Simulation summary

Calculations on Na2BaMgPNO8 [#143] (+1.2% [11-20] uniaxial strain) with PET-OMAD-S (machine-learned potential) yield a volume of 11.9 Å³ per atom.
Calculations on RhCu [#187] with AM05 yield a density of states at the Fermi level of 1.623 states/eV per atom, a mean Fermi velocity of 2.416 10⁵ m/s and a largest spin moment on one atom of 0.166 μB.